| crystal | symmetry | system | theory | result |
|---|---|---|---|---|
| GaTaW₈Se₃S₁₅ | P-3m1, #164 | - | r2SCAN meta-GGA | crystallographic density D_x 6.69 g/cc; formation energy ΔE_cp relative to the most competing phases 31 meV atom⁻¹; cohesive energy 5.37 eV per atom |
| YSc₃O₆ | Ia-3, #206 | - | r2SCAN meta-GGA | crystallographic density D_x 4.21 g/cc; formation energy ΔE_cp relative to the most competing phases 33 meV atom⁻¹; cohesive energy 7.15 eV per atom |
| Hf₅TaC₆ | C2/m, #12 | slab: large | RPBE | adsorption energy of atomic hydrogen at the GGA-RPBE level -0.20 eV |
| LaAuO₂ | R-3m, #166 | - | r2SCAN meta-GGA | bulk modulus B 106 GPa |
| Cs₄BeAl₃Ti₃O₁₂(AsO₄) | P1, #1 | - | r2SCAN meta-GGA | net spin moment 0.00 Bohr magnetons per atom |
| Mg₂HgS₂Br₂ | C2/m, #12 | - | HSE06 hybrid DFT | calculated lowest direct bandgap 3.68 eV; crystallographic density D_x 4.18 g/cc; formation energy ΔE_cp relative to the most competing phases 11 meV atom⁻¹ |
| BaSrAlTaO₆ | F-43m, #216 | - | r²SCAN, at 300 K with vibrations | vibrationally corrected r²SCAN volume at 300 K 12.40 A^3/atom |
| LaBiSe | P4/nmm, #129 | - | r²SCAN+rVV10 | bulk modulus B 65 GPa |